Relaxed structures from a DFT study of Te on P's site next to a vacancy of Ga in GaP (F-43m)

They can include metastable forms, forms that only their symmetry keeps from distorting, and reference structures, such as a clean host or a free molecule. Many lattices were held, and may come from another functional. Learned potentials proposed many of the starting structures, and made any amorphous part.

A supercell with the defect (107 Ga, 107 P and 1 Te atoms, charge -2), relaxed in r2SCAN:
215
Lattice="0 0 16.3558 0 16.3559 0 -16.3559 0 0" pbc="T T T"
Ga -13.622 2.73 0.012
Ga -8.18 2.722 0.004
Ga -2.719 2.728 0.007
Ga -16.351 5.458 0.002
Ga -10.902 5.456 0
Ga -5.448 5.454 0.004
Ga -13.627 8.189 -0.001
Ga -8.182 8.176 0
Ga -2.708 8.199 0.018
Ga -10.916 10.901 -0.001
Ga -5.456 10.896 0.012
Ga -8.184 13.625 0.002
Ga -10.925 16.338 0.018
Ga -5.454 16.349 0.007
Ga -16.273 10.95 0.065
Ga -13.677 13.547 0.065
P -14.958 1.369 1.38
P -9.546 1.36 1.363
P -4.099 1.373 1.364
P -12.258 4.098 1.366
P -6.819 4.093 1.364
P -1.359 4.093 1.367
P -14.993 6.823 1.364
P -9.542 6.816 1.365
P -4.086 6.82 1.363
P -12.274 9.548 1.369
P -6.824 9.532 1.366
P -1.359 9.568 1.367
P -4.095 12.232 1.38
P -9.549 12.267 1.364
P -12.294 14.989 1.367
P -6.819 14.989 1.367
P -15.097 12.371 1.461
Te -1.148 14.778 1.578
Ga -10.906 2.724 2.733
Ga -5.458 2.732 2.73
Ga -0.001 2.714 2.725
Ga -13.634 5.457 2.727
Ga -8.181 5.455 2.728
Ga -2.724 5.458 2.73
Ga -10.913 8.187 2.718
Ga -5.45 8.18 2.733
Ga 0 8.206 2.726
Ga -8.183 10.908 2.727
Ga -13.694 10.968 2.655
Ga -10.932 13.63 2.726
Ga -5.44 13.631 2.725
Ga -8.184 16.354 2.73
Ga -2.778 0.052 2.796
Ga -2.661 10.95 2.809
Ga -13.676 16.291 2.809
P -1.265 12.371 3.984
P -15.097 14.895 3.985
P -12.265 1.365 4.084
P -6.816 1.361 4.093
P -1.346 1.369 4.123
P -14.992 4.087 4.089
P -9.541 4.093 4.091
P -4.087 4.09 4.093
P -12.273 6.824 4.089
P -6.819 6.815 4.091
P -1.362 6.823 4.088
P -9.55 9.547 4.089
P -4.091 9.539 4.084
P -15.001 9.573 4.08
P -12.299 12.275 4.08
P -6.813 12.266 4.089
P -9.549 14.991 4.088
P -4.095 14.976 4.123
Ga -10.911 5.458 5.449
Ga 0.001 5.457 5.448
Ga -13.651 8.206 5.431
Ga -8.184 8.185 5.448
Ga -10.932 10.925 5.431
Ga -0.071 10.967 5.388
Ga -2.661 13.547 5.405
Ga -8.183 13.629 5.448
Ga -13.693 13.701 5.388
Ga -16.273 16.291 5.405
Ga -10.915 0.001 5.455
Ga -13.628 2.716 5.453
Ga -8.18 2.726 5.452
Ga -2.714 2.73 5.46
Ga -5.452 5.454 5.452
Ga -2.727 8.189 5.455
Ga -5.442 10.902 5.454
Ga -5.455 16.344 5.46
P -14.998 1.365 6.816
P -9.541 1.364 6.816
P -4.087 1.361 6.816
P -12.268 4.093 6.814
P -6.815 4.089 6.817
P -1.36 4.098 6.824
P -14.993 6.824 6.809
P -9.544 6.818 6.814
P -4.09 6.815 6.816
P -12.275 9.549 6.807
P -6.819 9.542 6.814
P -1.357 9.548 6.808
P -15.001 12.275 6.782
P -9.55 12.267 6.809
P -4.091 12.272 6.816
P -12.274 14.987 6.808
P -6.824 14.99 6.824
P -1.359 14.989 6.787
Ga 0.001 13.63 8.149
Ga -13.627 0.001 8.166
Ga -8.181 0 8.179
Ga -16.349 2.724 8.176
Ga -10.906 2.727 8.176
Ga -5.448 2.722 8.176
Ga -13.633 5.458 8.171
Ga -8.18 5.454 8.176
Ga -2.726 5.456 8.179
Ga -10.913 8.187 8.169
Ga -5.453 8.18 8.176
Ga -0.008 8.187 8.169
Ga -13.651 10.925 8.15
Ga -8.184 10.907 8.171
Ga -2.727 10.901 8.166
Ga -10.913 13.638 8.169
Ga -5.45 13.623 8.176
Ga -2.708 16.338 8.157
P -12.266 1.364 9.54
P -6.814 1.363 9.542
P -1.363 1.36 9.536
P -14.991 4.093 9.541
P -9.541 4.09 9.541
P -4.088 4.088 9.542
P -12.268 6.818 9.537
P -6.816 6.815 9.541
P -1.361 6.816 9.54
P -14.993 9.547 9.532
P -9.544 9.542 9.537
P -4.09 9.54 9.541
P -12.272 12.267 9.532
P -6.819 12.265 9.541
P -1.361 12.268 9.532
P -14.993 14.991 9.532
P -9.542 14.991 9.54
P -4.086 14.993 9.536
Ga -10.902 0 10.9
Ga -13.629 2.726 10.902
Ga -8.177 2.725 10.904
Ga -2.722 2.722 10.901
Ga -16.354 5.455 10.901
Ga -10.906 5.454 10.902
Ga -5.451 5.452 10.904
Ga -13.633 8.185 10.898
Ga -8.18 8.18 10.902
Ga -2.726 8.176 10.9
Ga -10.91 10.907 10.898
Ga -5.452 10.903 10.902
Ga 0.001 10.908 10.899
Ga -13.634 13.629 10.899
Ga -8.181 13.628 10.901
Ga -2.724 13.626 10.897
Ga -16.351 16.354 10.897
Ga -5.448 16.352 10.901
P -14.989 1.361 12.266
P -9.539 1.363 12.268
P -4.086 1.361 12.268
P -12.265 4.089 12.267
P -6.813 4.087 12.268
P -1.362 4.093 12.262
P -14.991 6.815 12.262
P -9.541 6.815 12.266
P -4.088 6.813 12.268
P -12.268 9.542 12.263
P -6.815 9.539 12.267
P -1.36 9.532 12.257
P -14.992 12.267 12.269
P -9.541 12.265 12.262
P -4.087 12.263 12.266
P -12.258 14.99 12.258
P -6.819 14.992 12.263
P -1.359 14.989 12.262
Ga -16.352 2.733 13.623
Ga -10.905 2.722 13.633
Ga -5.449 2.723 13.632
Ga -13.629 5.454 13.629
Ga -8.177 5.451 13.631
Ga -2.722 5.454 13.634
Ga -16.349 8.18 13.632
Ga -10.906 8.18 13.628
Ga -5.448 8.179 13.633
Ga -13.628 10.902 13.64
Ga -8.18 10.903 13.629
Ga -2.714 10.896 13.626
Ga -10.906 13.623 13.632
Ga -5.458 13.626 13.623
Ga -0.001 13.631 13.641
Ga -13.622 16.344 13.626
Ga -2.719 16.349 13.628
Ga -8.18 16.352 13.634
P -12.265 1.361 14.995
P -6.813 1.361 14.995
P -1.361 1.373 14.982
P -14.989 4.09 14.995
P -9.539 4.088 14.993
P -4.087 4.087 14.995
P -12.265 6.815 14.992
P -6.814 6.813 14.993
P -1.363 6.82 14.995
P -14.997 9.539 14.991
P -9.541 9.54 14.992
P -4.087 9.54 14.995
P -1.346 12.233 14.986
P -12.265 12.271 14.991
P -6.816 12.263 14.995
P -14.959 14.976 14.987
P -9.546 14.993 14.995
P -4.099 14.991 14.982
Ga -16.285 0.052 16.304
Ga -2.778 13.559 16.304
